DFT results

rock salt PbSe, $\mathrm{W_{Pb}}$ center by r2SCAN+rVV10 -> shortest W–Se bond length, q = +1 2.64 angstrom, W off-site displacement, q = +1 0.05 angstrom
tetragonal MgZnSe$_2$ (P$\bar{4}$m2, #115), $\mathrm{W_{Zn}}$ center, ordered alloy by DD-RSH-CAM -> shortest W–Se bond length, q = +2 2.42 angstrom, W off-site displacement, q = +2 0.01 angstrom, shortest W–Se bond length, q = +1 2.50 angstrom, W off-site displacement, q = +1 0.12 angstrom, shortest W–Se bond length, q = -1 2.55 angstrom, W off-site displacement, q = -1 0.61 angstrom